crystal & symmetry & theory & volume [Å³ per atom] \\
\hline
Os3IrB4 & P-6m2 & r2SCAN & 10 \\
BeSeO4 & C2221 & r2SCAN+rVV10 & 12 \\
Hf2MnCo5B2 & P4/mbm & r2SCAN & 11 \\
CuGaSb2 & Pca21 & r2SCAN+rVV10 & 23 \\
LiCaGa2 & Cmcm & r2SCAN+rVV10 & 20 \\
Mg13GeO12 & R-3m & r2SCAN & 10 \\
Li2PdAg2 & I4/mmm & rev-vdW-DF2 & 15 \\
Sc2CO & R-3m & r2SCAN+rVV10 & 12 \\
CsRbZrTe3 & Pbcm & r2SCAN & 44 \\
cubic CdO2 & Pa-3 & r2SCAN & 12 \\
Sc2Mg3Ga2B8 & P-6m2 & r2SCAN & 12 \\
V2W2FeB4 & C2/m & r2SCAN & 10 \\
Cs2BaGeCl6 & Cm & r2SCAN & 34 \\
Cs4AuCl3 & Im-3m & r2SCAN & 37 \\
MgAl4S7 & F-43m & r2SCAN & 24 \\
K7Th6F31 & R3 & r2SCAN & 16 \\